Computed values

Compound; Symmetry; Functional; Remark; Result
Mn2Mo3O8; P63mc; r2SCAN+U and HSE06; signs depend on the cell's orientation; "piezoelectric matrix element e15 (stress-charge form) 0.21 C/m²; piezoelectric matrix element e31 (stress-charge form) 0.26 C/m²; piezoelectric matrix element e33 (stress-charge form) 0.19 C/m²"
K3SbSe4; R3c; r2SCAN+rVV10 and r2SCAN; signs depend on the cell's orientation; "piezoelectric matrix element e15 (stress-charge form) -0.22 C/m²; piezoelectric matrix element e22 (stress-charge form) -0.25 C/m²; piezoelectric matrix element e31 (stress-charge form) -0.27 C/m²; piezoelectric matrix element e33 (stress-charge form) 0.43 C/m²"
CrGaMn2O6; P1; r2SCAN+U and HSE06; signs depend on the cell's orientation; "piezoelectric matrix element e11 (stress-charge form) 0.01 C/m²; piezoelectric matrix element e12 (stress-charge form) -0.24 C/m²; piezoelectric matrix element e13 (stress-charge form) -0.06 C/m²; piezoelectric matrix element e14 (stress-charge form) 0.13 C/m²; piezoelectric matrix element e15 (stress-charge form) -0.33 C/m²; piezoelectric matrix element e16 (stress-charge form) 0.04 C/m²"
BiYCa2O6; R3; DFT (r2SCAN); signs depend on the cell's orientation; "piezoelectric matrix element e11 (stress-charge form) -0.06 C/m²; piezoelectric matrix element e14 (stress-charge form) 0.02 C/m²; piezoelectric matrix element e15 (stress-charge form) 0.37 C/m²; piezoelectric matrix element e22 (stress-charge form) 0.05 C/m²; piezoelectric matrix element e31 (stress-charge form) -0.08 C/m²; piezoelectric matrix element e33 (stress-charge form) 0.81 C/m²"